amorphous Ga-Zn oxide (Ga:Zn = 1:2), O atom (bonded to 1 Ga and 4 Zn; to 1 Ga and 3 Zn without the defect; 3.38 Å from the defect) at interstitial H (charge +1; as a hydroxyl; nearest metals Ga at 2.5 Å, Zn at 2.5 Å, Zn at 2.8 Å, Ga at 3.0 Å and Zn at 3.3 Å) / DFT (r2SCAN) (remark: not checked against measurements; a learned potential made the glass; includes a lasting rearrangement of the glass; without the cell's charged background, about 0.2 eV higher per unit of positive charge; with the core hole its sign may differ) / initial-state O 1s binding-energy shift (relative to its element's mean in the defect-free film): -0.01 eV / initial-state O 1s binding-energy shift (relative to the same atom without the defect): 0.01 eV
beta-Ga2O3 in C2/m, Ca on Ga's site, charge 0, spin 1/2, on the Ga site with 6 O at a mean 2.00 Å, about C1 symmetry, nucleus: Ca with 6 O at 2.14 to 2.32 Å, part of the defect, 2.32 Å from the atom with the most spin / PBEsol on HSE06 geometries (remark: the isotropic part lacks core polarization) / isotropic ⁴³Ca hyperfine coupling a: 1.89 MHz / axial ⁴³Ca hyperfine coupling b (A∥ = a + 2b): -0.15 MHz
a Si dangling bond (backed by one Ge, one O and one Si) near the interface of SiO2 on Si0.5Ge0.5(001) strained to Si, 0.7 Å into the Si0.5Ge0.5 from interface 2, total charge 0, reaction: Si-H + H′2 → Si-H′ + HH′ / r2SCAN+rVV10 (remark: one path at one site in one model; the reactants have a lower arrangement; the products have a lower arrangement; the same calculation in HSE06 missed its lab check) / reaction energy (final less initial state): 0.20 eV
amorphous InGaZnO_x (In/Ga/Zn molar ratio 1/2/1), In atom (bonded to 5 O; 3.28 Å from the defect) at an O vacancy (charge 0; the missing O was bonded to 2 In, 1 Ga and 1 Zn; nearest metals Zn at 1.7 Å, In at 2.1 Å, In at 2.1 Å, Ga at 2.5 Å and In at 3.3 Å) / DFT (r2SCAN) (remark: not checked against measurements; a learned potential made the glass; with the core hole its sign may differ) / initial-state In 1s binding-energy shift (relative to its element's mean in the defect-free film): 0.20 eV / initial-state In 1s binding-energy shift (relative to the same atom without the defect): 0.06 eV
(100) surface of Si0.5Ge0.5, reconstructed p(2×2) with buckled dimers and initially bare, after adsorbing 6.5 O per square nanometre, reaction 1/2 O2(g) → O(surface), in-plane supercell area: 1.23 nm2 / RPBE//r2SCAN+rVV10 (remark: r2SCAN+rVV10 missed its lab check on metals; a rebuilt layer, which a real surface needn't reach; one random arrangement of the alloy) / mean reaction energy (from zero up to this coverage): -3.60 eV / mean reaction energy (from 3.3 per nm² up to this coverage): -3.92 eV
bixbyite indium oxide, zinc–zinc defect pair (ZnIn–ZnIn), charge 0, on the In site with 6 O at 2.13 to 2.23 Å, atom: O with 1 O at 1.52 Å, 1 Zn at 2.06 Å and 2 In at 2.43 to 2.45 Å, 2.1 Å from the defect / r2SCAN ΔSCF (remark: such values missed their lab check) / initial-state part of the O 1s shift (relative to the perfect crystal): 1.93 eV
O transfer from adsorbed MoOCl to the Mo/Si-terminated tetragonal MoSi2(110) surface to give MoCl* and O* / r2SCAN+rVV10//rev-vdW-DF2 (remark: the same calculation in rev-vdW-DF2 missed its lab check; the saddle has no imaginary mode on a rigid slab) / activation barrier from the adsorbed reactant: 1.46 eV
TS of the silylation ZrF4(g) + SiH2Cl2(g) → Zr(SiHCl2)F3(g) + HF(g), singlet reaction channel / ωB97X-D3(BJ) / magnitude of the imaginary frequency: 235 cm-1 / Zr-Cl distance (additional bond between the two reactants): 2.74 Å / Zr-Cl Mayer bond order (additional bond between the two reactants): 0.34 / total Hirshfeld charge on the first reactant's atoms: -0.13 e
transition state of the gas-phase protolysis Pt(CH3)(cod)I + HI → Pt(cod)I2 + CH4, singlet path; cod: 1,5-cyclooctadiene / ωB97X-D3(BJ) / H-C distance (forming bond): 1.44 Å / H-C Mayer bond order (forming bond): 0.34
reactant complex of the gas-phase ligand exchange Cu(P(CH3)3)Cp + AlCl3 → Cu(P(CH3)3)Cl + AlCpCl2, singlet state / r2SCAN-D4//ωB97X-D3(BJ) (remark: not checked against measurements) / enthalpy at 298 K relative to the separated reactants: -105.6 kJ/mol
hydroxylated α-Al2O3(0001), with 5.1 terminal OH and 5.1 bridging OH per nm², C atom (in C9H24HfN3; bonded to 2 H, N and C; one of 3 alike) of the adsorbed product of the step O-H* + Hf(NEtMe)4 → O-Hf(NEtMe)3* + HNEtMe, coverage 0.73 per nm² / r2SCAN on r2SCAN+rVV10 geometries (remark: the product may have lower forms) / Bader charge of C (ground state): 0.41 e / Bader charge of C (with the core hole, counting its charge): -0.71 e / adsorbate's gain of Bader electrons with the core hole (which overstates the charge transfer): 0.09 / range of the initial-state C 1s shifts over the like atoms (highest less lowest): 0.25 eV
titanium monosilicide in Pnma, No. 62, C atoms dispersed at random in the lattice interstices, 6.2 defects per 100 lattice sites / r2SCAN on PBEsol geometries (remark: the interstitials may not be on their most stable site) / rough share of the projected density of states at the Fermi level (on Ti): 93 % / rough share of the projected density of states at the Fermi level (on Si): 5 % / rough share of the projected density of states at the Fermi level (on C): 2 %
AlH(N(CH3)3) adsorbed on Al-terminated D023-ZrAl3(110) / rev-vdW-DF2 (remark: this method missed its lab check) / formation energy (against Al(s), CH4(g), NH3(g) and H2(g)): 1.50 eV
an intermediate of the gas-phase abstraction MoO2Cl2 + GeH3 → MoO2Cl + GeH3Cl, doublet, with both the old and the new bonds / PBE0-D3(BJ)//ωB97X-D3(BJ) (remark: not checked against measurements) / enthalpy at 298 K relative to the separated reactants: -63.4 kJ/mol
Ce-doped cubic SrTiO3 (Pm-3m) with 6.25% of the Sr sites substituted (1.0×10²¹ cm⁻³), without spin-orbit coupling, periodic arrangement of neutral dopant atoms, undoped bulk r2SCAN cell dimensions / DFT (r2SCAN) (remark: not checked against measurements; forms that distort the whole host were lower) / dopant scattering potential for electrons (rms matrix element times cell volume, between states 0.80 Å⁻¹ apart and 0.09 eV from the band edge): 11 eV Å³
Ti at the coincidence-site interface formed by joining Cu(111) to W(110), one solute atom per 1.11 nm², with W strained -0.3% and -2.3% to fit a 10:8 surface-cell match at 5.3° rotation / DFT (r2SCAN) (remark: this method missed its lab check; an idealized interface, with no sites tried inside the W; the conductor would break within itself first) / Rice-Wang change in the work of separation per solute atom (negative if embrittling) (solute on the Cu fracture surface): 0.44 eV / change in the work of separation per area (solute on the Cu fracture surface): 0.06 J/m²
silicon carbodiimide nitride in Aea2, No. 41, silver dopant on a carbon site (AgC) / hybrid DFT (HSE06) (remark: this charge state isn't settled) / distance from the Ag atom to its nearest neighbour, N (charge +2): 2.15 Å / displacement of the Ag atom from the lattice site (charge +2): 1.61 Å
Si3H8* → SiH3SiHSiH3* + H* on Si-terminated C54-TiSi2(111) with 5.9 I/nm² preadsorbed, periodic surface cell of 1.36 square nanometres / r2SCAN+rVV10//rev-vdW-DF2 (remark: the same calculation in rev-vdW-DF2 missed its lab check on clean surfaces' barriers; the layer has a lower arrangement that the search missed) / energy of the transition state relative to the gas-phase reactant: 0.81 eV
monolayer hexagonal BN (h-BN), freestanding, one impact of a neutral 5 eV Cl atom, normal impact, line of incidence missing the top B by 0.71 Å and the top N by 0.73 Å, substrate at 0 K, z measured downward from the highest host atom, z < 0 above / r2SCAN molecular dynamics (remark: one trajectory, not a mean) / kinetic energy of the slab (at 1.3 fs): 0.00 eV / kinetic energy of the slab (at 13 fs): 0.01 eV / kinetic energy of the slab (at 24.7 fs): 0.03 eV / kinetic energy of the slab (at 40.2 fs): 1.33 eV / kinetic energy of the slab (at 82.1 fs): 2.77 eV / kinetic energy of the slab (at 124 fs): 2.42 eV
Ge(111), with one H on each top Ge atom, etch step (*Ge)GeHF2 + H2O(g) → *GeH + GeHF2(OH)(g) (H2O breaking the last Ge-Ge back bond), 1.25 nm² cell / r2SCAN+rVV10 (remark: this method missed its lab check on barriers) / activation barrier (from the adsorbed state): 1.82 eV / transition-state energy (relative to the separated reactants): 1.48 eV / reverse barrier (from the adsorbed products): 1.40 eV / overall barrier (largest rise from any state to a later one, desorption included): 1.82 eV
monoclinic ZrO2 in P21/c, Pd on Zr's site, net spin 1 μB at charge +1 and 0 μB at charge 0 / HISS (remark: the same atoms are lower as another defect; the host itself traps this carrier about as well; this method missed its lab check) / transition level above valence band (+1/0): 1.18 eV / transition level below conduction band (+1/0): 4.96 eV
Al1 N1 Ti2 in P63/mmc, No. 194, osmium dopant on a titanium site (OsTi) / PBEsol on r2SCAN geometries (remark: not checked against measurements) / solution energy (against bulk Os and bulk Ti): 2.78 eV
reaction Ni(CH2CHCH2)(Cp)* → Ni(Cp)* + CH2CHCH2* on Ni-terminated δ-Ni2Si(100) (axes b < a < c) precovered with 7.6 H per nm², periodic surface cell of 1.05 square nanometres / rev-vdW-DF2 (remark: this method missed its lab check on clean surfaces' barriers; the layer rearranges into a higher form than its reference, and a lower one may exist; close to its periodic image, so may depend on the cell's size; a lower path may have been missed; only an estimate, as no saddle converged) / energy of the transition state relative to the gas-phase reactant: -1.37 eV
interstitial Ir in amorphous Ga2O3, q = 0, cell-to-cell mean / r2SCAN+rVV10 on r2SCAN geometries (remark: not checked against measurements; a learned potential made the glass; charge or spin leaves the guest in some cells) / barrier to migrate 10 Å from its lowest site: 3.10 eV